We ran r2SCAN meta-GGA on monoclinic BiRuO3F (space group Cc) and found that its volume is 13.0 Å³/atom.
We ran r2SCAN+rVV10 on monoclinic HgAlSiSb3 (space group Pm) and found that its volume is 27.6 Å³/atom.
When monoclinic TiSn3O5 (space group C2/m) is calculated with r2SCAN+rVV10, the volume is 15.4 Å³/atom.
When monoclinic Mn3ZrS5 (space group C2/m) is calculated with r2SCAN+rVV10, the volume is 17.8 Å³/atom.
We ran r2SCAN meta-GGA on monoclinic Pb7C2 (space group P2_1/m) and found that its volume is 26.4 Å³/atom.
We ran r2SCAN meta-GGA on tetragonal ZrNb3Fe8 (space group P-4m2) and found that its volume is 14.0 Å³/atom.
We ran r2SCAN meta-GGA on orthorhombic SrAg3GaSe4 (space group Pca2_1) and found that its volume is 25.9 Å³/atom.
When Na2CoAlO4 (space group Imma) is calculated with r2SCAN meta-GGA, the volume is 9.1 Å³/atom.